formula  space group  method  remark  ΔHf [eV/atom]
Zr2N2O  C2/m  SevenNet-0 (machine-learned potential)  -  -2.04
Hg₂ZnCd₃S₂Se₄  P1, triclinic  DFT-LDA  doubtful: it includes the strain energy of another functional's geometry  -0.46